{"compound": "Ba₃Ti₃O₈", "space_group": "#123", "method": "DFT-r2SCAN", "volume per atom [Å3/atom]": 14}